## clean Ru(0001), HfI4 adsorbed on a full inhibitor layer of butanal (bound by butanal → C4H7O* + ½ H2; 3.8 per nm²), less one molecule per cell,, lateral cell area: 1.57 nm²
optB88-vdW//r2SCAN+rVV10 results
remark: not checked against measurements
molecular ΔE_ads (negative for binding): -2.30 eV

## reaction Rh(hfac)(CO)2* → Rh(CF3C(O)CC(CF3)O)(CO)2* + H* on Rh(111), hfac: hexafluoroacetylacetonate
harmonic transition-state theory on r2SCAN+rVV10//rev-vdW-DF2 results
remark: the same calculation in rev-vdW-DF2 missed its lab check on barriers; the slab's lower magnetic state isn't used
log10(kf/s⁻¹) at 200 °C: -0.8
log10(kf/s⁻¹) at 300 °C: 1.7
log10(kf/s⁻¹) at 400 °C: 3.5
log₁₀(k_−1/s⁻¹), reverse step, per site with θ = 1 for each reacting adsorbate, T = 300 °C: 2.7
log10 of the reactive sticking coefficient at 300 °C: 0.0

## gallium zinc oxide (amorphous, 1 Ga per 5 Zn), O atom (bonded to 4 Zn at 1.92 to 1.95 Å), sample 2, generated by quenching, no defect introduced
r2SCAN with semicore states results
remark: such values missed their lab check; a learned potential made the glass
electric quadrupole coupling constant C_Q of the O-17 nucleus: 2.28 MHz

## gaseous WF4⁻, anion of: tungsten tetrafluoride
ωB97M-V//ωB97X-D3(BJ) results
ground state multiplicity M: 2

## vitreous SiO₂, reaction Si-O + H2O → Si-OH + H-O of one molecule with one Si-O bond, one bond chosen as representative, 1.63 Å long, coordination 4 O at the attacked Si and 2 Si at the leaving O, angle at that O 126°
transition-state theory on r2SCAN+rVV10 results
remark: not checked against measurements; a learned potential made the glass; no tunnelling or back reaction
pre-exponential factor including the ZPE term at 25 °C (log10 of the value in s⁻¹): 13.5
base-10 logarithm of the unimolecular rate constant in s⁻¹ for reaction of the pre-reactive complex at 400 °C: -1.1
log10 per-bond rate (s⁻¹, equilibrated with 1 bar of gas, 400 °C): -4.9
pre-exponential factor including the ZPE term at 400 °C (log10 of the value in s⁻¹): 12.6
base-10 logarithm of the unimolecular rate constant in s⁻¹ for reaction of the pre-reactive complex at 900 °C: 4.4
log10 per-bond rate (s⁻¹, equilibrated with 1 bar of gas, 900 °C): -0.6

## (2×1) O/Mo(110) surface (1/2 ML O in 3-fold hollows) with an additional 10.7 adsorbed Cl per nm², removal of one surface atom as MoCl3(g), lateral cell area of 1.12 nm²
rev-vdW-DF2//r2SCAN+rVV10 results
remark: not checked against measurements; a rebuilt layer, which a real surface needn't reach; an upper bound
energy cost of removal at the easiest site found, with any ligands abstracted from the surface: 2.26 eV

## Cl-for-Al substitution at the CSL interface of IrAl(110) and WC-type TaN(0001) (Ta-terminated), A = 1.14 nm² per solute, coincidence lattice of 9:16 surface meshes, azimuthal rotation 5.9°, TaN strained by -0.4% and -4.2%
RPBE results
remark: the same calculation in r2SCAN missed its lab check; an idealized interface, with no sites tried inside the TaN; the conductor would break within itself first
change in Griffith work of interfacial separation per solute atom (Rice-Wang, negative if embrittling), solute on the IrAl fracture surface: -2.08 eV

## polar orthorhombic (Pca21) Hf₀.₅Zr₀.₅O₂ with Ce on 6.25% of the cation sites, uniform switching with polar-spacer interchange, (001) film, ε_biax = -2%, one quasirandom Hf₁₅Zr₁₅Ce₂O₆₄ cell
LDA results
remark: the same calculation in r2SCAN+rVV10 missed its lab check; real films switch at far lower fields
intrinsic Ec from the steepest slope of the path (forward): 11.4 MV/cm
intrinsic Ec from the steepest slope of the path (backward): 11.3 MV/cm

## amorphous-phase InGaZnO₄, O atom (bonded to 1 Ga and 3 Zn; 3.30 Å from the defect) at an O vacancy (charge 0; the missing O was bonded to 1 Ga and 2 Zn; nearest metals Ga at 1.5 Å, Zn at 1.5 Å, Zn at 2.2 Å, Ga at 3.2 Å and Ga at 3.6 Å)
r²SCAN results
remark: such values missed their lab check; a learned potential made the glass
electric quadrupole coupling constant C_Q of the O-17 nucleus: -3.18 MHz
EFG asymmetry parameter η: 0.59

## monoclinic HfO₂, Pd replacing Hf (Pd(Hf)), spin-polarized, total moment 2 μB at charge state +2 and 1 μB at charge state +1
HSE06 results
remark: the host also self-traps holes; such barriers missed their lab check, and real ones can be far lower
classical barrier to hole trapping by the defect in charge state +1, from configuration-coordinate curves: 0.13 eV

## c-Si, substitutional As (As(Si)), energetically preferred configuration in each charge state
HSE06 results
relaxation volume of the defect with charge +1, electron chemical potential at the VBM: 2.3 Å3
defect relaxation volume in charge state +1 at EF = E_CBM: -0.5 Å3
change in formation energy per unit tensile biaxial strain in the (001) plane for charge state +1 with the Fermi level at the valence band maximum: -18 meV/%
formation energy change per unit tensile strain under [110] uniaxial stress, q = +1, EF at the valence band maximum: -8 meV/%

## α-GaN, W interstitial (Wᵢ), spin-polarized, total moment 1 μB at charge state +1 and 0 μB at charge state 0
HISS results
remark: the same atoms are lower as another defect; such barriers missed their lab check, and real ones can be far lower
electron capture barrier Eb (classical, CCD, initial charge state q = +1): 0.04 eV
Marcus barrier height for electron trapping at the defect with charge +1: 0.04 eV

## the gas-phase dissociative ionization e⁻ + SiH2(SiMe3) → SiH(SiMe3) + H⁺ + 2 e⁻
r2SCAN-D4//ωB97X-D3(BJ) results
remark: not checked against measurements
thermochemical reaction threshold ΔE(0 K): 16.99 eV

## C11b MoSi₂, Pt replacing Mo (Pt(Mo))
PBEsol results
remark: not checked against measurements
defect relaxation volume: 2.5 Å3
dE_f/dε for biaxial strain in the (001) plane, tension positive: -100 meV/%
dE_f/dε (uniaxial stress ∥ [100], tensile ε > 0): -37 meV/%

## monoclinic Ni₃Bi₂S₂ (space group C2/m), crystal structure from r²SCAN, lattice constants ordered c < b < a
LAK + Boltzmann transport with a constant mean free path results
remark: the same calculation in r2SCAN missed its lab check
direction-averaged ordinary low-field Hall coefficient RH at 295 K (negative for electrons): 1.78 ×10⁻¹⁰ m³/C

## amorphous oxide with a metal composition of In:Ga:Zn = 1:4:1, Ga atom (neighbours O at 1.87, 1.88, 1.91 and 1.93 Å; nearest metal In at 2.76 Å; 2.37 Å from the defect) at an O vacancy (charge +1; the missing O was bonded to 1 In, 2 Ga and 1 Zn; nearest metals In at 2.1 Å, Ga at 2.4 Å, Zn at 2.6 Å, Ga at 2.8 Å and Zn at 3.2 Å)
HSE06 on r2SCAN geometries results
remark: a learned potential made the glass; this form is never the stable one in HSE06
l = 0 component of the spin population in the atom's PAW augmentation sphere: 0.017 electrons
l = 1 projected spin population in the atom's PAW augmentation sphere: 0.023 electrons
local d spin magnetization in the PAW sphere: 0.014 electrons

## HF₂⁻ attack on a Zr(OH)₂F-OZr(OH)₃ cluster representing ZrO₂ with Zr–O bond rupture in aqueous medium, 3 additional explicit water molecules, 1 M etchant, pathway in which the metal first binds the incoming group
ωB97M-V/SMD//B3LYP-D4 results
remark: this method missed its lab check; includes the metal's uptake of water; the metal may hold too few waters; forms with a further bridge, which can be much lower, were left out
ΔGRC relative to isolated reactants (T = 25 °C): -63.8 kJ mol⁻¹
first transition-state free energy referenced to the reactants at infinite separation (zirconium–fluorine bond formation, 25 °C): -51.4 kJ mol⁻¹
G(first intermediate) − G(separated reactants) at 25 °C (intermediate with the bond intact and a new non-water group on the metal): -128.4 kJ mol⁻¹
ΔG‡(TS2) with respect to the separated reactants for Zr–F bond formation at 25 °C: -89.6 kJ mol⁻¹
ΔG(IM2) relative to isolated reactants (bond unbroken, new metal-bound group other than H₂O, T = 25 °C): -163.8 kJ mol⁻¹
Gibbs energy ΔG of the Zr–O bond-breaking transition state TS3 at 25 °C referenced to infinitely separated reactants: -106.5 kJ mol⁻¹

## isolated Mo adatom on Cu(111) with 25% Ti in the top layer
transition-state theory on PBEsol with r2SCAN+rVV10's prefactor results
remark: not checked against measurements; the added element's arrangement is assumed
per-path rate constant for hopping in the lowest-barrier direction at 25 °C: 9.7e+06 s⁻¹
per-path rate constant for hopping in the lowest-barrier direction at 100 °C: 1.4e+08 s⁻¹
per-path rate constant for hopping in the lowest-barrier direction at 250 °C: 2.9e+09 s⁻¹
per-path rate constant for hopping in the lowest-barrier direction at 400 °C: 1.6e+10 s⁻¹

## polar orthorhombic (Pca21) HfO2 with Be on 9.38% of the cation sites and compensating vacancies on 4.69% of the O sites, stress-free, one quasi-random Hf29Be3O61 cell
r2SCAN+rVV10 results
remark: the polar phase is strongly distorted; a more distorted form of the stress-free polar phase is lower
volume per cation: 32.84 Å3
average anion off-centring along the polar direction, relative to the fluorite sites: 0.241 angstrom

## the reaction CH2CHCCH* → CHCHCCH* + H* on Ir(211)
harmonic transition-state theory on rev-vdW-DF2 results
remark: this method missed its lab check on barriers
log10(kf/s⁻¹) at 200 °C: 7.1
log10(kf/s⁻¹) at 300 °C: 8.2
log10(kf/s⁻¹) at 400 °C: 8.9
log₁₀(k_−1/s⁻¹), reverse step, per site with θ = 1 for each reacting adsorbate, T = 300 °C: 5.4
log10 of the reactive sticking coefficient at 300 °C: 0.0

## α-Ga2O3 (space group R-3c), interstitial Ti
DD-RSH-CAM results
remark: a lower state may be missing; a further charge may be stable; this method missed its lab check
lowest value of q among the stable charge states: 0.00 e

## adsorbed layer of NO on Si-terminated Mo₅Si₃(110), simulation cell of 1.01 nm² in the surface plane
rev-vdW-DF2 results
remark: not checked against measurements; the surface itself rearranges; at best metastable in rev-vdW-DF2
integral adsorption energy per adsorbate at 11.9 nm⁻² (negative if bound): -1.79 eV
integral adsorption energy per adsorbate at 14.9 nm⁻² (negative if bound): -1.53 eV

## tBuCOOH adsorbed on amorphous Si2N2O with 1.7 NH2, 3.4 OH and 3.4 NH per nm², adsorbed as the whole molecule, 0.85 per square nanometre
r2SCAN+rVV10 results
remark: one small patch, and a learned potential made the glass; the surface is metastable, as it has a lower form
slab deformation energy: 0.14 eV
energy cost of distorting the adsorbate from its free geometry to its adsorbed geometry: 0.14 eV
interaction energy of the deformed adsorbate and surface: -1.43 eV
E_ads,nl (nonlocal dispersion part of the adsorption energy): -0.34 eV

## NiAl (space group Pm-3m), free-standing 0.72 nm thick (100) film, 5 atomic layers, both faces Al-terminated, 300 K, current along [011]
RPBE on rescaled r2SCAN geometries results
remark: not checked against measurements; a slightly lower magnetic state may exist
conductance per unit width in the ballistic limit: 12.0 G₀/nm
ballistic Landauer conductance per cross-sectional area G/A: 1.28 ×10¹⁵ S/m²
bulk-normalized ballistic conductance per area: 1.28
σ/σ_bulk (same constant τ): 1.17